First-principles data

According to r2SCAN+rVV10, F4 S3 Zn5 in P-4m2 has a density of 4.27 g/cm^3, an energy relative to the most stable decomposition products of 43 meV atom⁻¹ and a cohesive energy of 3.52 eV atom⁻¹.